Simulation summary

At the r²SCAN+rVV10 level, the band of the antisymmetric deformation of CH3 bonded to two Mo and Pt (mixed with the antisymmetric deformation of CH3 bonded to Pt; the higher in wavenumber of 2 such; one mode per cell) at the reacting site after the step Pt(MeCp)Me3 → Pt(MeCp)Me2* + Me* on clean (110) surface of molybdenum (supercell cross-section 1.1 nm²) (remark: not checked against measurements; other bonds also changed, which the equation doesn't show; the product may have lower forms) shows an out-of-plane IR intensity per cell of 0.0 km/mol.
At the r2SCAN meta-GGA level, Be on In's site in bixbyite In2O3 [Ia-3] (charge -1, C1 symmetry, atom: the defect's Be, with 3 O as neighbours) shows a largest principal self-force constant with all other atoms frozen of 15.6 eV/Å², a self-force constant along the middle principal axis with the rest of the lattice frozen of 13.3 eV/Å² and an on-site force constant along the softest direction (all other atoms fixed) of 7.33 eV/Å².
According to r²SCAN with a full core hole, the O atom (of those within 4 Å) whose 1s level changes most at an O vacancy (charge 0) in amorphous indium gallium zinc oxide with an atomic ratio of In:Ga:Zn = 5:1:3 (remark: such values missed their lab check; a learned potential made the glass; some sites may ionize in a larger cell; some sites aren't minima in HSE06) has a ΔE_onset at the O K absorption edge (same atom, with defect minus without), mean over 21 sites of -0.35 eV, a chemical shift of the O K absorption edge onset relative to the same atom with no defect (bottom of the range over 21 sites) of -1.09 eV, a ΔE_onset (O K-edge XAS, same atom with defect minus without, max over 21 sites) of 0.17 eV, an O K-edge NEXAFS onset shift scatter (1σ, N = 21 sites) of 0.29 eV, a chemical shift of the O K-edge NEXAFS onset from the same atom's defect-free value, mean across the 6 sites with 2 In and 1 Ga in the first coordination shell of -0.21 eV and a chemical shift of the O K-edge NEXAFS onset from the same atom's defect-free value, mean across the 5 sites with 3 In and 1 Zn in the first coordination shell of -0.44 eV.
According to r2SCAN meta-GGA, H at an interstitial site in amorphous In-Sn-Zn oxide (In:Sn:Zn = 4:1:1 at. ratio) (EF − E_CBM = 0, Δμ = 0 with respect to ½H2) (remark: a learned potential made the glass; the activation energy is too high, to judge by measurements on In-Ga-Zn oxides) has a sample-to-sample σ of the lowest-site formation energy plus long-range migration barrier, q = +1 of 0.11 eV.
At the HSE06 hybrid DFT level, O vacancy with 2 added H atoms near the amorphous HfO2/amorphous In2O3 interface (d_int = 2.0 Å (in a-HfO2, from interface #1)) (remark: one site in one model; includes a wider rearrangement of the stack; a lower structure may be missing; the passivant doesn't stay bonded at the defect; binding against interstitial H probably comes from the glass's unlike sites, not an attraction; not checked against measurements) shows a binding energy (positive if bound) relative to 2 separate atoms of interstitial H 5.4 Å into the amorphous HfO2, Fermi level at mid-gap of amorphous In2O3 of 0.53 eV.
According to HSE06 on r²SCAN geometries, a Zn atom (neighbours O at 1.96, 1.96 and 1.97 Å; H at 1.62 Å; nearest metal Ga at 2.91 Å; 1.62 Å from the defect) at an O vacancy holding two H (charge 0; as two H on metals; the missing O was bonded to 1 In and 2 Zn; nearest metals Zn at 2.0 Å, In at 2.0 Å, Zn at 2.3 Å, In at 3.2 Å and Ga at 3.5 Å) in amorphous indium gallium zinc oxide with an atomic ratio of In:Ga:Zn = 3:1:2 (remark: such values missed their lab check; a learned potential made the glass) has a zinc-67 quadrupolar coupling C_Q of 24.8 MHz and an EFG tensor asymmetry of 0.63.
At the harmonic transition-state theory on optB88-vdW//rev-vdW-DF2 level, the surface reaction Ni(PF3)3_ads → Ni(PF3)2_ads + PF3_ads on NiAl(100), Al termination (remark: the same calculation in rev-vdW-DF2 missed its lab check on barriers; only an estimate, as no saddle converged) shows a log₁₀ of the forward rate constant kf (s⁻¹) at 200 °C of 7.4, a log₁₀ of the forward rate constant kf (s⁻¹) at 300 °C of 8.6, a log₁₀ of the forward rate constant kf (s⁻¹) at 400 °C of 9.4 and a log10 kb (s⁻¹ per site, unit coverages) at 300 °C of -12.4.
At the r²SCAN with HSE06 band edges level, a Nb dopant on a Sc site in ScAl7N8 [#8] (atomically ordered alloy) (remark: less sure for a partly filled d or f shell; the host's gap may be too narrow) shows a charge-state transition level (+2/+1) referenced to the VBM of 3.18 eV, a charge-state transition level (+2/+1) under the CBM of 2.17 eV, a charge-state transition level (+1/0) referenced to the VBM of 3.89 eV, a charge-state transition level (+1/0) under the CBM of 1.46 eV, a charge-state transition level (0/−1) referenced to the VBM of 5.16 eV and a charge-state transition level (0/−1) under the CBM of 0.19 eV.
At the harmonic transition-state theory on rev-vdW-DF2 level, the reaction Ti(cyclo[CCHCHCHCH])Cl3* → TiCl3* + cyclo[CCHCHCHCH]* on Si/Ti-terminated Ti5Si3(0001) (remark: this method missed its lab check on barriers; a bond is so stretched that an adsorbate may be little more than its pieces; the program warned about an electronic state) shows a log₁₀ of the forward rate constant kf (s⁻¹) at 200 °C of 8.7, a log₁₀ of the forward rate constant kf (s⁻¹) at 300 °C of 9.5 and a log₁₀ of the forward rate constant kf (s⁻¹) at 400 °C of 10.0.
At the HISS level, near-interfacial oxygen vacancy in the GeO2/Ge(111) system (d = 2.3 Å into a-GeO2 from interface 1, 2 Ge nearest neighbors, EF − EV(Ge) = 0, O2-molecule chemical potential) (remark: one site in one model; not checked against measurements) shows an E^f (q = +2) of 4.63 eV, an E^f (q = +1) of 4.19 eV and an E^f (q = 0) of 3.32 eV.
At the ωB97M-V/SMD//B3LYP-D4 with no outer waters level, [Ag(C3H3O4)(H2O)2] (solvent: water) (distorted T-shaped, singlet, ligand bound by 1 carboxyl O, protonated at carboxyl O; ligand, in any protonation state: malonate) shows a Wiberg bond index (WBI) for Ag–O(carboxyl) of 0.20, a lowest Ag–OH2 Wiberg bond index of 0.07 and a largest Ag–O(water) Wiberg bond index of 0.14.
According to r²SCAN on HSE06 geometries, Ru on Al's site in α-Al2O3 [R-3c] (charge 0, spin 1/2, about C3 symmetry, nucleus: O with 3 Al at 1.82 to 1.96 Å and 1 Ru at 2.01 Å, 2.01 Å from the atom with the most spin, mean of 3 alike) has an oxygen-17 quadrupole coupling constant (QCC) of -2.95 MHz and a Voronoi spin population of the atom of 0.032 electrons.
According to finite-field PBEsol, those unreacted Si-H bonds that were held in place (4 per cell) around the step SiH4(g) → SiH3* + H* (at two bonded surface atoms (bare Si and bare C)) on otherwise H-passivated (11-20) surface of 4H-SiC (supercell cross-section 1.1 nm²) (remark: not checked against measurements; each bond is taken as a local mode) has a total infrared stretching intensity before the reaction step, polarised perpendicular to the surface of 89 km/mol.
According to BEEF-vdW on rescaled rev-vdW-DF2 geometries, interstitial boron just below the Ni/Si-terminated (010) surface of NiSi (lattice setting b < a < c, 1.7 × 10¹⁴ B atoms/cm², most stable site at depth ≤ 2.15 Å) (remark: the same calculation in rev-vdW-DF2 missed its lab check on pure metals; a host atom moved far off its site; metastable, as a structure with a displaced host atom lies over 1 eV lower) has a formation energy of absorbed B from gas-phase BH3 with 3/2 H2(g) as by-product (negative means exothermic) of 0.42 eV and an energy relative to adsorbed B of 0.69 eV.
According to a mean-field microkinetic model on r²SCAN+rVV10//rev-vdW-DF2 (worse than guessing on published processes), thermal ALD of ZrAl3 on Al-terminated D023-ZrAl3(110) from Zr(N(CH3)2)3Cp, then Al(CH3)3 (doses: 10 Pa for 2 s then 100 Pa for 10 s, with 5 s purges) (remark: this model missed its lab check; the model has no sink for the precursor's carbon, so any that stays limits growth; no growth of ZrAl3, with solid ZrC favoured; that may be false, as this functional puts deposition too far uphill) has a net Al GPC at 100 °C of 0.00 atoms/nm² and a net Zr GPC at 100 °C of 0.00 atoms/nm².
According to HSE06 hybrid DFT, Os on Ti's site in tetragonal SrTiO3 [I4/mcm] (net spin 0 μB at charge +4 and 1 μB at charge +3) (remark: depends on the cell's size; may include a distortion of the host itself; from an extrapolated curve; such barriers missed their lab check, and real ones can be far lower) has a height of the crossing point above the initial-state minimum in the configuration coordinate diagram, electron capture at q = +4 of 1.05 eV, a nonradiative electron capture barrier in the Marcus approximation, charge state +4 before capture of 1.07 eV and a Marcus-theory energy barrier to hole capture, initial charge +3 of 0.00 eV.